Computed values

alpha-aluminum oxide, (Si<sub>Al</sub> + Mg<sub>Al</sub>) complex / PBE0 (remark: some electrons of Mg_Al–Si_Al(-4) may be the host's own) / (2−/4−) transition level above the valence band 8.46 eV
CaCu2O4 in I41/a, Cu on Ca's site / r2SCAN with HSE06 band edges / (0/1−) acceptor level above the valence band 1.98 eV / (0/1−) acceptor level below the conduction band 0.29 eV